Formula; Space group; Case; Functional; Remark; Result
InAl3Sb4; I-42m; neutral In-on-Al antisite (InAl) (site 2 of 2), 32-atom host supercell, chemical potentials taken from the elemental phases; r²SCAN+SOC; doubtful: it includes the strain energy of another functional's geometry; defect formation enthalpy ΔH_f 0.15 eV
AsP; R-3m; atomically thin sheet, 3L; r²SCAN+D3(BJ); -; density of states N(E) averaged over approximately E_F ± 0.2 eV 0.113 states/eV per atom
Ni9ZnSi2; P4/mmm; neutral Zn monovacancy (VZn), 48 atoms per supercell; PBEsol+DMFT; -; "largest persistent d-electron local moment in the paramagnet 0.275 Bohr magnetons; largest equal-time local magnetic moment of any d shell 1.016 Bohr magnetons"
Sc2CSe (11-20); R3m; film 5.6 angstroms in thickness; DFT (r2SCAN); -; surface energy γ 0.85 J m⁻²
NbWCrN3; Cm; neutral Cr monovacancy (VCr), 24 atoms per supercell; PBEsol+DMFT; -; "largest persistent d-electron local moment in the paramagnet 3.124 Bohr magnetons; largest equal-time local magnetic moment of any d shell 3.374 Bohr magnetons"
Pd4Cu5 (1 1 0); I4/mmm; film 22.6 angstroms in thickness; r²SCAN+rVV10; -; density of states N(E) averaged over approximately E_F ± 0.2 eV 0.487 states/eV per atom
K2TaSnO6; Fm-3m; In substituting for Sn, 1 in 4; DFT-PBEsol; -; energy of substitution 2.49 eV
alpha-MoB2; P6/mmm; (11-20) surface, 6.0 Å film; DFT-PBEsol; -; workfunction 5.36 eV
CdZn2HgSe4; I-4; -; DFT (LDA); -; volume per atom 24.8 Å^3/atom
Ti3GaC; C2/m; (110) surface, 11.8 Å film; PET-MAD-S 1.6 (machine-learned potential); -; surface energy γ 2.62 J m⁻²
TiCu2; P6/mmm; -; DFT-PBEsol; -; "elastic stiffness coefficient c13 82.87 GPa; elastic stiffness coefficient c33 257.3 GPa; elastic stiffness coefficient c44 43.55 GPa; Poisson's ratio from the Hill-averaged bulk and shear moduli 0.314; aggregate compressional wave velocity V_P 5.633 km/s; v_t (polycrystal) 2.931 km/s"
Cs2SrZn2Se4 (0 1 0); C2/m; film 4.2 angstroms in thickness; hybrid DFT (HSE06); -; "⟨d_NN⟩ 2.660 angstrom; distance between the top and bottom atomic planes of the slab 3.168 angstrom; minimum atomic pair distance r_min 2.299 angstrom"